* AgPt4Pd9Cr8Mg2 (#123): r2SCAN largest atomic moment 3.20 μB, magnetisation 0.00 T, size of the spin polarisation at Fermi level 0.00 %, lead of parallel spins over the best other order -331 meV per magnetic atom
* LaRu2C2 (lanthanum ruthenium carbide) (#70): r2SCAN density 8.59 g/cm³, energy above competing phases 39 meV/atom, cohesive energy 6.54 eV/atom, states at Fermi level 0.51 per eV per atom
* CdZn3Te4 (cadmium zinc telluride) (#215): r2SCAN+rVV10 magnetic moment 0.00 μB per atom
* CdCuAgGeSe4 (#82): r2SCAN electronic permittivity by r2SCAN 11.52